Ta3N5 [Cmcm], interstitial Cr; HSE06 hybrid DFT (remark: a lower state may be missing; a further charge may be stable; this method missed its lab check); q_min (lowest stable charge state) 0.00 e
complexation reaction [GeF₃(OH)(H₂O)₂] + HF ⇌ [GeF₄(H₂O)₂] + H₂O in aqueous medium; LC-ωPBE-D3(BJ)/SMD//B3LYP-D4 with no outer waters (remark: not checked against measurements, and ωB97M-V/SMD's mean absolute error on binding constants is 8.1 log units); log Keq at 25 °C 6.5
atomic F on Mo(110); rev-vdW-DF2; shortest F-Mo distance (adsorbate F, surface Mo) 2.14 Å
InGaZnO₄ (amorphous, low density, 4.75 g/cm³), O atom (bonded to 1 In, 1 Ga and 2 Zn; 3.20 Å from the defect) at interstitial H (charge +1; as a hydroxyl; nearest metals Ga at 2.2 Å, Zn at 2.3 Å, Zn at 2.4 Å, In at 3.1 Å and Ga at 3.1 Å); r2SCAN meta-GGA (remark: such values missed their lab check; a learned potential made the glass; includes a lasting rearrangement of the glass); nuclear quadrupole coupling constant C_Q of ¹⁷O -2.76 MHz; quadrupole asymmetry parameter η 0.80
otherwise clean Si(001)-(2×1) surface, reaction Si2H5* → SiH(SiH3)* + H* (decomposition of an adsorbed fragment; the group's H moves to a surface Si atom that is two bonds from its site, and its Si atom bonds to a surface Si atom that is two bonds from its site) at the two atoms of one dimer (Si-Si2H5 and Si-H), 2.36 nm² simulation cell; rev-vdW-DF2//r²SCAN+rVV10 (remark: not checked against measurements; a bare dimer is flat rather than buckled in some state); reaction energy to the product, at the best site found -0.69 eV
bare W(110), reaction [C3H7O]* + Mo(CO)6 → [C3H7O]Mo(CO)5* + CO at a full inhibitor layer of isopropanol (bound by iPrOH → C3H7O* + ½ H2; 4.0 per nm²), less one molecule per cell,, 1.48 nm² cell, gas at 10 Pa; transition-state theory on rev-vdW-DF2//r²SCAN+rVV10 (remark: not checked against measurements; from a constrained structure, not a true saddle; the top may be a constrained point on the way into the layer; with estimated vibrations); Arrhenius activation energy at 250 °C, relative to the adsorbed state 0.83 eV; log10(k/s⁻¹) from the adsorbed state at 250 °C 5.5; lg of the reactive collision probability at the surface at 250 °C -11.3
clean TiN(100) surface, reaction [C2H5O]* + MoCl5 → Cl* + [C2H5O]MoCl4 at a full inhibitor layer of ethanol (bound by EtOH → C2H5O* + ½ H2; 6.7 per nm²), supercell area 1.78 nm², p_gas = 10 Pa; transition-state theory on rev-vdW-DF2//r²SCAN+rVV10 (remark: not checked against measurements; each molecule is taken to wait as the bound ion; from a constrained structure, not a true saddle; the adsorbed precursor is ionized, so this holds only at about one per cell; the separated products may be too high; with estimated vibrations); log₁₀ of the net reaction rate per surface site (s⁻¹) at 250 °C, side reactions ignored -12.7; log₁₀ of the net reaction rate per surface site (s⁻¹) at 400 °C, side reactions ignored -10.4; log₁₀ of the net reaction rate per surface site (s⁻¹) at 550 °C, side reactions ignored -8.9
reaction CN* → C* + N* on N-terminated ε-TaN(10-11); harmonic transition-state theory on RPBE//rev-vdW-DF2; log10 kf(200 °C) in s⁻¹ -10.6; log10 kf(300 °C) in s⁻¹ -6.5; log10 kf(400 °C) in s⁻¹ -3.6; 300 °C reverse rate constant per site at unit coverages, log10(k/s⁻¹) -6.4
bare Co(0001), surface Co atom (bonded to 9 Co, and to In of the adsorbate; level with the adsorbate-free surface's top heavy atom; one of 3 alike) beside reacted InMe3 (split into CH3In (on Co) and 2 × CH3 (on Co)), coverage 1.19 per nm²; RPBE ΔSCF on r²SCAN+rVV10 geometries (remark: its lab check passed, but had no case like this; other products may be lower; about the mean of a spin-split line); ΔEB(Co 2p3/2) relative to the substrate line -0.18 eV
InP (F-43m) with Si on 6.25% of the In sites (1.2×10²¹ cm⁻³), periodic array of neutral dopants, at the undoped r2SCAN+rVV10 lattice, no spin-orbit coupling; LAK on r²SCAN geometries (remark: not checked against measurements); height of the Fermi level above the conduction band bottom for rigid-band doping of the pure crystal to the same free-electron density 0.910 eV; rigid-band density of states at the Fermi level of the undoped host at the same electron concentration 8.1e+21 per eV per cm³
amorphous In-Zn mixed oxide with a molar In-to-Zn ratio of 1:3, 13 O atoms (those within 4 Å of the defect) at an O vacancy holding one H (charge -1; as H on metal; the missing O was bonded to 2 In and 2 Zn; nearest metals Zn at 1.8 Å, In at 2.0 Å, In at 2.3 Å, Zn at 2.4 Å and Zn at 3.3 Å); r2SCAN meta-GGA (remark: not checked against measurements; a learned potential made the glass; it may ionize in a larger cell; metals trap two of the electrons, and in HSE06 such forms are almost never as stable as charge +1; without the cell's charged background, about 0.2 eV higher per unit of positive charge); average initial-state O 1s core-level binding energy shift relative to the same atoms in the defect-free structure -0.16 eV
niobium trisulfide-HP, relaxed using the r2SCAN functional, b the shortest axis and c the longest; LAK + Boltzmann transport with a constant mean free path (remark: the same calculation in r2SCAN missed its lab check; without dispersion, so weakly bound layers or chains may lie too far apart; a component's sign depends on the scattering that is assumed; so anisotropic that a polycrystal's value can lie far from the mean; numerically unsure, as it hardly conducts in one direction); directionally averaged low-field Hall coefficient R0 at T = 295 K -16.3 ×10⁻¹⁰ m³/C
F migration (outward) at CoSi₂(111) (Si termination), F coverage 2.0 nm⁻², lowest-energy subsurface site (depth ≤ 2.58 Å) → lowest-energy adsorption site; r²SCAN+rVV10 + harmonic transition-state theory on rescaled rev-vdW-DF2 geometries and vibrations (remark: not checked against measurements; the thin clean slab is slightly more stable with its upper planes slid; the saddle leads to a state with a displaced host atom); base-10 logarithm of the rate constant in s⁻¹ at 200 °C 1.4; base-10 logarithm of the rate constant in s⁻¹ at 300 °C 3.4; base-10 logarithm of the rate constant in s⁻¹ at 400 °C 4.9
second intermediate in the aqueous cleavage of the Si-O bond of Si(OH)2F-OH by HF with H3O⁺, 3 further explicit waters, etchant at 1 mol/L, its parts already together, associative path; at this point: adduct; B3LYP-D4/C-PCM; silicon–oxygen separation along the bond to the leaving group 1.865 Å
polar orthorhombic (Pca21) Hf0.5Zr0.5O2 with Al on 3.12% of the cation sites and Ta on 3.12% of the cation sites, stress-free, one quasi-random Hf15Zr15AlTaO64 cell, uniform polarization reversal through the tetragonal structure; DFT-LDA (remark: the same calculation in r2SCAN+rVV10 missed its lab check; real films switch at far lower fields); intrinsic Ec from the steepest slope of the path (forward) 12.5 MV/cm; Ec,int from the path's maximum slope, backward direction 12.4 MV/cm
single Li atom on freestanding 1H-phase MoSe₂ monolayer with two Se vacancies on opposite faces at nearest sites; RPBE on r²SCAN+rVV10 geometries (remark: the same calculation in r2SCAN+rVV10 missed its lab check); binding energy at the most stable site, relative to the free atom (positive = bound) 2.01 eV; energy at the top of the pass-through barrier, relative to the atom far from the sheet 1.91 eV; ΔE at the most stable site, relative to an adatom on the defect-free sheet -0.93 eV; energy of the penetration transition state referenced to the adatom on the pristine sheet 2.99 eV
reorganized amorphous Al₂O₃ surface with F after removal of 2.7 O/nm² and addition of 2 F in place of each, removal of one surface atom as AlF3(g), in-plane supercell area: 1.11 nm2; r²SCAN+rVV10 (remark: not checked against measurements; an upper bound; one patch of a glass that a learned potential made); E_rem, lowest value among the sites found, any ligands sourced from the surface 2.98 eV
polar orthorhombic (Pca21) Hf0.5Zr0.5O2 with Be on 3.12% of the cation sites and compensating vacancies on 1.56% of the O sites, (001) film at -2% biaxial strain, one quasi-random Zr16Hf15BeO63 cell, single domain, axis 1 the long one and 3 along the polarization as counted from fluorite; r²SCAN+rVV10 (remark: not checked against measurements); stiffness tensor element c11 424 GPa; stiffness tensor element c22 386 GPa; stiffness tensor element c33 401 GPa; stiffness tensor element c23 137 GPa; stiffness tensor element c13 127 GPa; stiffness tensor element c12 183 GPa
amorphous In-Ga-Zn-O (In:Ga:Zn = 1:3:6), O atom (bonded to 1 In, 1 Ga and 1 Zn; 2.82 Å from the defect) at an O vacancy holding one H (charge -1; as H on metal; the missing O was bonded to 1 In, 1 Ga and 1 Zn; nearest metals Ga at 2.1 Å, Zn at 2.3 Å, Zn at 3.1 Å, In at 3.4 Å and Zn at 3.5 Å); r2SCAN meta-GGA (remark: not checked against measurements; a learned potential made the glass; it may ionize in a larger cell; metals trap two of the electrons, and in HSE06 such forms are almost never as stable as charge +1; without the cell's charged background, about 0.2 eV higher per unit of positive charge; with the core hole its sign may differ); O 1s binding energy shift without final-state effects, relative to the O average in the defect-free film -0.67 eV; initial-state O 1s core-level binding energy shift relative to the same atom in the defect-free structure -0.15 eV
amorphous In-Ga-Zn-O (In:Ga:Zn = 4:2:3), Zn atom (bonded to 4 O; 3.40 Å from the defect) at an O vacancy holding one H (charge +1; as H on metal; the missing O was bonded to 2 In and 2 Zn; nearest metals Zn at 1.8 Å, Zn at 1.9 Å, In at 2.0 Å, In at 2.6 Å and In at 3.7 Å); HSE06 on r²SCAN geometries (remark: such values missed their lab check; a learned potential made the glass); ⁶⁷Zn quadrupole coupling constant (C_Q) -16.7 MHz
dissociation of an isolated NH₂I molecule into NH₂ and I⁻ upon capture of a free electron; B2GP-PLYP-D3(BJ)//ωB97X-D3(BJ) (remark: not checked against measurements); thermodynamic threshold energy at 0 K -1.18 eV
amorphous In-Ga-Zn-O (In:Ga:Zn = 1:3:2), Zn atom (bonded to 4 O; 2.80 Å from the defect) at an O vacancy holding two H (charge +2; as one H on metal and a hydroxyl; the missing O was bonded to 2 Ga and 1 Zn; nearest metals Ga at 1.7 Å, Zn at 1.9 Å, Ga at 2.5 Å, Ga at 3.1 Å and In at 3.5 Å); LAK on r²SCAN geometries (remark: such values missed their lab check; a learned potential made the glass); ⁶⁷Zn quadrupole coupling constant (C_Q) -19.7 MHz
zincblende Ge₀.₅Si₀.₅, Ba on the Ge site; HSE06 hybrid DFT (remark: a further charge may be stable; a charge may not be stable); q_min (lowest stable charge state) -2 e
beta-silicon nitride, C–B complex (C_N–B_Si), charge -1, spin 1/2, on the N site with 3 Si at a mean 1.73 Å, about Cs symmetry, nucleus: C with 1 B at 1.64 Å and 2 Si at 1.82 Å, part of the defect and with the most spin; r²SCAN on HSE06 geometries (remark: in a test radical the isotropic part was over 25% off the all-electron value); A_iso(¹³C) 118 MHz; dipolar part of the ¹³C hyperfine interaction, (A∥ − A_iso)/2 68.1 MHz
dimerized Ge(100)-(2×1) surface saturated with one H atom per dimer atom, reaction Ge-H* + Ge2H6 → Ge-GeH2(GeH3)* + H2, supercell area 1.28 nm², p_gas = 10 Pa; transition-state theory on ωB97M-V//r²SCAN+rVV10 (remark: r2SCAN+rVV10 missed its lab check on sticking probabilities; a lower path may exist); Arrhenius activation energy at 250 °C, relative to the adsorbed state 2.18 eV; log10(k/s⁻¹) from the adsorbed state at 250 °C -8.7; log10 of the backward rate constant (s⁻¹) at 250 °C -13.6; lg of the reactive collision probability at the surface at 250 °C -20.6
SiO₂ (amorphous, Si-CH₃ coverage 4.1 nm⁻²), F atom (bonded to Hf; F-Hf 1.90 Å; one of 2 alike) of intact adsorbed HfF4, surface coverage 0.69 nm⁻²; PBEsol ΔSCF on r²SCAN+rVV10 geometries (remark: not checked against measurements; one small patch, and a learned potential made the glass); ΔEB(F 1s) relative to Hf-bonded F in HfF₄ gas -2.81 eV
brookite TiO2 with 1 Al for Ti and 1 Sb for Ti in 8 formula units, fully optimized lattice, most stable atomic arrangement found; HSE06 on r²SCAN+rVV10 geometries (remark: the same calculation in r2SCAN+rVV10 missed its lab check; these methods wrongly put other TiO2 phases below rutile; the brookite cell's phonons weren't tested); energy relative to rutile 7.6 meV per formula unit
clean Ru(0001), (cyclopentadienyl)trimethoxohafnium adsorbed on a full inhibitor layer of (dimethylamino)trimethylsilane (bound by SiMe3(NMe2) → SiC5H14N* + ½ H2; 1.9 per nm²), less one molecule per cell,, supercell area 1.57 nm², p_gas = 10 Pa; transition-state theory on rev-vdW-DF2//r²SCAN+rVV10 (remark: not checked against measurements; with estimated vibrations); common logarithm of the fraction of sites occupied by the intact molecule at equilibrium at 250 °C, disregarding reactions -0.5
Sn-doped β-Ga₂O₃ (C2/m, 2.5% of Ga sites substituted, 9.5×10²⁰ cm⁻³), neutral dopant in a periodic supercell, site coordinated by 6 O, undoped r2SCAN lattice parameters, without SOC; LAK on r²SCAN geometries (remark: the same calculation in HSE06 missed its lab check); optical bandgap increase with EF raised rigidly in the undoped host bands to give the same electron count 1.027 eV; rigid-band conductivity effective mass of the pure host at the same free-electron density 0.427 m0; unscreened Drude plasma frequency of the pure host with equivalent rigid-band electron doping 1.75 eV
gallium nitride (GaN), Li–Ge complex (Li_Ga–Ge_Ga), charge -1, Cs symmetry, local vibrational mode: the 5th highest of 8, mainly a stretch of N-Li, in a phonon gap; r2SCAN meta-GGA; fraction of the mode's kinetic energy on one N atom 2.08 Å from the defect Li atom 0.49; kinetic energy distribution (KED) fraction for the Li atom in the defect 0.35; mode KE fraction on one nearby N 0.03; angle of the mode eigenvector to the crystallographic c axis at the defect's lithium atom 74 °
zinc oxide (ZnO), P on the Zn site; r2SCAN meta-GGA; net atomic charge of P from Bader analysis, defect charge state +3 3.86 e
antimony-doped germanium (Fd-3m) with a substitutional dopant concentration of 3.4×10²⁰ cm⁻³ (0.781 at.%), periodically doped with neutral impurities, r2SCAN cell parameters from before doping, excluding SOC, CB edge read at the L point; LAK on r²SCAN geometries (remark: the same calculation in HSE06 missed its lab check; the sampled k-points may miss some valleys); shift of the absorption edge to higher energy in the dopant-free host with the same number of extra electrons in jellium 0.256 eV; optical effective mass m*_opt of the dopant-free host with as many extra electrons and a uniform neutralizing background 0.158 m0; unscreened free-carrier plasma energy of the undoped crystal with as many electrons and a uniform neutralising background 1.73 eV